Calculated properties

Within HSE06, C on O's site in alpha-NbO2 (I41/a) (on the 16f site with 3 Nb neighbours at a mean 2.04 Å) is found to have a distance between C and its nearest neighbor Nb in the 0 charge state of 1.93 Å, a distance of the C atom from the lattice site, charge 0 of 0.17 Å, a distance between C and its nearest neighbor Nb in the -1 charge state of 1.94 Å, a distance of the C atom from the lattice site, charge -1 of 0.16 Å, a distance between C and its nearest neighbor Nb in the -2 charge state of 1.90 Å and a distance of the C atom from the lattice site, charge -2 of 0.24 Å.